First-principles data

Interstitial nitrogen in alpha-Al2O3 (charge +2, spin 1/2, about C1 symmetry, nucleus: Al with 6 O at 1.84 to 2.03 Å, 2.6 Å from the atom with the most spin) was studied in DFT-HSE06 (remark: a lower, rearranged state exists), where its ²⁷Al nuclear quadrupole coupling constant (NQCC) equals 4.97 MHz, its electric field gradient asymmetry parameter equals 0.56, its integrated spin magnetization in the atom's Voronoi volume equals 0.005 electrons, its Ns↑ − Ns↓ in the atom's PAW sphere equals 0.002 electrons, its Np↑ − Np↓ in the atom's PAW sphere equals 0.002 electrons and its d-projected spin magnetization within the atom's PAW sphere equals 0.001 electrons.
Within B3LYP-D4/C-PCM, the first transition state in the aqueous cleavage of the Sn-O bond of Sn(OH)3-OGa(OH)2(H2O) (a cluster model of an oxide of In, Ga, Zn or Sn, such as IGZO or ITO) by H3PO4 (3 further explicit waters, etchant at 1 mol/L, a path on which the metal first binds the new group; at this point: Sn-O forms) is found to have a Sn–O distance to the leaving group of 2.154 Å, an imaginary frequency (absolute value) of 64 cm-1, a length of the partially formed Sn-O bond of 3.205 Å and a ∠(forming bond, bond to LG) of 78 deg.
cyclo[CH(SiI3)CHCHCHCH]* -> cyclo[CH(SiI2)CHCHCHCH]* + I* on Si-terminated TaSi2(10-12) was studied in harmonic transition-state theory on RPBE//rev-vdW-DF2 (remark: the reactant is unbound in this method, so this means little), where its log10(kf/s⁻¹) at 200 °C equals -0.5, its log10(kf/s⁻¹) at 300 °C equals 1.8 and its log10(kf/s⁻¹) at 400 °C equals 3.5.
Within rev-vdW-DF2, H2 adsorbed on Mo(110) precovered with 6.2 Br per nm² (1.12 nm² cell) is found to have an adsorbate net charge from Bader charge analysis of -0.12 e, a ΔWF on adsorption of -0.03 eV and an ω_max of the adsorbate (harmonic) of 2742 cm-1.
Within ωB97M-V//ωB97X-D3(BJ), the gas-phase dissociative electron attachment e⁻ + ZrMeF → ZrF + CH3⁻ (remark: not checked against measurements; a ground state's spin is unsure) is found to have a thermochemical reaction threshold ΔE(0 K) of 2.84 eV.
The reaction Hf(NMe2)4 → C8H23HfN4* + H* (by C-H scission; Hf(NMe2)4 = tetrakis(dimethylamido)hafnium) at a full inhibitor layer of pyridine (bound by pyridine → C5H4N* + H*; 3.8 per nm²) on pristine C54-TiSi2(001) (lateral cell area 1.57 nm², under 10 Pa of gas) was studied in transition-state theory on optB88-vdW//r2SCAN+rVV10 (remark: not checked against measurements; assumes that the H is carried off; the slab has a lower form; with estimated vibrations), where its log10 of the site-normalized net reaction rate in s⁻¹ at 150 °C, with competing channels neglected equals -25.1, its log10 of the site-normalized net reaction rate in s⁻¹ at 250 °C, with competing channels neglected equals -21.7 and its log10 of the site-normalized net reaction rate in s⁻¹ at 350 °C, with competing channels neglected equals -19.4.
H2O adsorbed on a full inhibitor layer of butanethiol (bound by BuSH + OH* → C4H9S* + H2O; 3.3 per nm²) on amorphous HfO2 with 6.7 OH per nm² (1.19 nm² cell) was studied in r2SCAN+rVV10 (remark: one patch of a glass that a learned potential made), where its change in the cell's dipole moment on adsorption (positive if its positive end points outward) equals 0.21 e Å, its zero-point energy correction to the adsorption energy equals 0.11 eV and its harmonic-limit adsorption entropy at 250 °C, 1 bar equals -146 J/(mol K).
Within DFT-PBEsol, the band of the antisymmetric Sn-H stretch of SnH3 bonded to Si (2 modes per cell) at the reacting site after the step SnH4(g) → SnH3* + H* (at an adatom and the nearest rest atom (bare Si and bare Si)) on clean Si(111)-2×2 with adatoms (cell area 1.5 nm²) (remark: the product may have lower forms) is found to have a mean internuclear distance r of the bonds taking part in the stretch of 1.717 Å.
the reaction Ta(N(CH3)2)5(NH3)* → Ta(N(CH3)2)5* + NH3* on N-terminated ε-TaN(10-11) was studied in optB88-vdW//rev-vdW-DF2 (remark: this method puts whole depositions too far uphill), where its ΔEr (each adsorbed species calculated separately) equals -2.31 eV.
Within HSE06 (relaxed in HSE06), fluorine substituting for oxygen in amorphous indium gallium zinc oxide (In:Ga:Zn = 1:2:1) (O site originally coordinated by Zn (1.99 Å), two In (2.16 and 2.23 Å) and Ga (2.18 Å)) (remark: a learned potential made the glass; not checked against measurements; one site in one model; includes a lasting rearrangement of the glass) is found to have a (+/−) thermodynamic transition level below the conduction band edge of -0.44 eV.
Within LAK with a full core hole on r2SCAN geometries, an O atom (neighbours Ga at 1.86 Å (which has 4 O), Ga at 1.86 Å (4 O), Zn at 2.03 Å (4 O)) in amorphous InGaZnO4 of low density (4.75 g/cm³) (defect-free, quenched sample 3, 1 eV broadening, energy scale calibrated to ZnO's measured peak) (remark: not checked against measurements; a learned potential made the glass) is found to have a σ_abs at the only O K-edge peak of 1.24 Mb.
Rh(acac)3 on the O-covered Rh(111) surface (O coverage 5.1 nm⁻²) (1.57 nm² cell, acac: acetylacetonate) was studied in rev-vdW-DF2, where its nearest surface Rh distance from adsorbate C equals 2.16 Å, its nearest surface Rh distance from adsorbate O equals 2.02 Å, its maximum C–C bond distance in the adsorbate equals 1.52 Å, its largest Rh-O bond length inside the adsorbate equals 2.08 Å and its largest C-O bond length inside the adsorbate equals 1.40 Å.
Interstitial hydrogen adjacent to silicon-site phosphorus in alpha-quartz SiO2 (charge -1, spin 1/2, about C1 symmetry, nucleus: O with 1 Si at 1.59 Å and 1 P at 1.72 Å, 1.72 Å from the atom with the most spin) was studied in DFT-HSE06 (remark: this charge is never the stable one), where its smallest-magnitude principal value of the ¹⁷O hyperfine tensor equals -61.3 MHz, its principal component of A(¹⁷O) with the second-largest magnitude equals -61.6 MHz, its ¹⁷O A-tensor eigenvalue of largest magnitude equals -90.8 MHz and its core-polarisation term of the isotropic ¹⁷O HFCC equals 6.29 MHz.
Interstitial fluorine in α-Ge (global-minimum configuration found for each charge state) was studied in DD-r2SCAN, where its (+/−) thermodynamic transition level above the valence band edge equals 0.04 eV, its pressure coefficient of ε(+1/-1) − EV equals -37 meV/GPa and its pressure derivative of the (+1/-1) level depth below the conduction-band minimum equals 86 meV/GPa.
gaseous Ru(MeCp)⁺ (singlet, cation of: (methylcyclopentadienyl)ruthenium) was studied in ωB97X-D3(BJ), where its Hirshfeld charge on Ru equals 0.61 e and its Hirshfeld (stockholder) charge of the MeCp moiety equals 0.39 e.
the MoO(NH3)(OH)(ad) → MoO(H2O)(NH2)(ad) step on the Mo/N termination of β-Mo2N(001) was studied in harmonic transition-state theory on rev-vdW-DF2 (remark: this method missed its lab check on barriers; only an estimate, as no saddle converged), where its log10(kf/s⁻¹) at 200 °C equals -0.7, its log10(kf/s⁻¹) at 300 °C equals 1.6, its log10(kf/s⁻¹) at 400 °C equals 3.2 and its lg(k_rev/s⁻¹) at 300 °C equals 5.7.
Within optB88-vdW//rev-vdW-DF2, the reaction C2* → 2 C* on Si-terminated tetragonal WSi2(112) (remark: not checked against measurements; the surface itself rearranges) is found to have a ΔEr (each adsorbed species calculated separately) of 0.17 eV.
Within r2SCAN+rVV10, the reaction GaH(g) + H* → GaH2* (insertion in a surface bond) at a surface N atom on hydrogen-covered GaN(000-1) (fractional H surface coverage 0.75, slab supercell with 1.05 nm² surface area per side) (remark: not checked against measurements) is found to have an adsorption energy before reaction (negative if bound) of -1.58 eV and a ΔE_rxn from the separated reactants to the product of -1.79 eV.
CH3NCH2 on Al/Co-terminated CoAl(110) was studied in RPBE//rev-vdW-DF2 (remark: the same calculation in rev-vdW-DF2 missed its lab check on binding energies), where its harmonic free energy of adsorption at 10 Pa and 200 °C equals 0.40 eV, its harmonic free energy of adsorption at 10 Pa and 300 °C equals 0.68 eV and its harmonic free energy of adsorption at 10 Pa and 400 °C equals 0.96 eV.
the reaction BHCl* → BCl* + H* on Co(0001) was studied in harmonic transition-state theory on optB88-vdW//rev-vdW-DF2 (remark: the same calculation in rev-vdW-DF2 missed its lab check on barriers), where its log10(kf/s⁻¹) at 200 °C equals 13.0, its log10(kf/s⁻¹) at 300 °C equals 13.1, its log10(kf/s⁻¹) at 400 °C equals 13.1 and its 300 °C reverse rate constant per site at unit coverages, log10(k/s⁻¹) equals 10.9.
the cleavage of the Si–Si bond in the Si cluster model Si(SiH3)2(OH)-SiH3 by aqueous F⁻ (4 additional explicit water molecules, 1 M etchant, associative mechanism) was studied in LC-ωPBE-D3(BJ)/SMD//B3LYP-D4 (remark: this method missed its lab check; the change with temperature is unreliable), where its log10 k (Eyring, per bond, k in s⁻¹, 80 °C, 1 M etchant) equals -1.6.
Within scalar-relativistic ωB97M-V, an isolated pair of neutral B and Pt atoms (lowest electronic state found, head-on collision, by centre-of-mass energy) (remark: not checked against measurements; lacks spin-orbit coupling, which matters here) is found to have a closest-approach distance at 1 eV of 1.330 Å, a closest-approach distance at 3 eV of 1.287 Å, a closest-approach distance at 10 eV of 1.185 Å, a closest-approach distance at 30 eV of 1.033 Å and a closest-approach distance at 100 eV of 0.828 Å.
Within r2SCAN+rVV10, substrate-free 1L 2H-MoSe2 with one Mo adatom (remark: the same atoms are lower as another defect; such values missed their lab check) is found to have a (+/0) thermodynamic transition level above the valence band edge of 0.81 eV, a (+/0) thermodynamic transition level below the conduction band edge of 0.76 eV, a charge-state transition energy E(+1/0) on the absolute vacuum scale of -4.77 eV, a (0/−) thermodynamic transition level above the valence band edge of 1.38 eV, a (0/−) thermodynamic transition level below the conduction band edge of 0.19 eV and a charge-state transition energy E(0/-1) on the absolute vacuum scale of -4.20 eV.
Within r2SCAN + Boltzmann transport with a constant mean free path, YRh2Ge2 [I4/mmm] (r2SCAN structure) (remark: not checked against measurements) is found to have a Δρ⊥/ρ0 (orbital, averaged over three axes, Bλ = 100 T·nm) of 0.78 %, a Δρ⊥/ρ0 (orbital, averaged over three axes, Bλ = 1000 T·nm) of 22 %, a longitudinal orbital MR (three-axis average, field × mean free path = 100 T nm) of 0.29 % and a longitudinal orbital MR (three-axis average, field × mean free path = 1000 T nm) of 11 %.